Computed values

Aluminum incorporated on the germanium sublattice (next to 4 Ge) in ordered Ge0.75Si0.25 in P-4m2 (substitution level 1/24) was studied in DFT-PBE, where its cell parameter a equals 4.020 Å, its lattice constant c equals 5.699 Å, its average of the 4 shortest interatomic distances from the doping site equals 2.478 Å and its per-atom volume change ΔV/V0 equals 0.181 %. Within PBE+D3(BJ), a nanosheet of cerium tritelluride (CeTe3) in Cmcm (N = 2 layers) (remark: doubtful) is found to have a density of states N(E) averaged over approximately EF ± 0.2 eV of 1.594 states/eV per atom and a DOS spin polarization near EF of 81.77 %. As substituting for Se (site 2 of 5) in Mo4Se5Te3 in P3m1 (1 in 15) was studied in DFT-PBEsol (remark: doubtful: it includes the strain energy of another functional's geometry), where its energy of substitution equals 1.32 eV. Within CHGNet 0.3.0 (machine-learned potential), CGe6Si in P3m1 (remark: doubtful: it relaxed to a cell whose proportions differ from the given one's by over 8%) is found to have an atomic volume of 19.5 Å3/atom. The (010) surface of HfWO4 in Cmmm (10.4 Å film) was studied in DFT-PBEsol, where its surface energy per unit area equals 1.03 J/m². Within WC, a slab model of the (100) surface of Ge4MnNb (~8 Å slab cut parallel to the {001} planes of the tetragonal parent structure) is found to have a net spin moment of 0.34 Bohr magnetons per atom. BiSbS2Te in Cm was studied in PBE+D3(BJ), where its cell parameter a equals 7.065 Å, its b equals 4.079 Å, its lattice constant c equals 9.697 Å, its crystal density equals 6.399 g/cm3, its mean distance to the closest neighbouring atom equals 2.799 Å and its mean nearest-neighbour (NN) distance of sulfur for a coordination number of 3 equals 2.720 Å. Within BLYP, a nanosheet of SSb2Te2 in R3m (number of layers: 1) (remark: doubtful: it includes the strain energy of another functional's geometry) is found to have a formation energy of -0.03 eV per atom.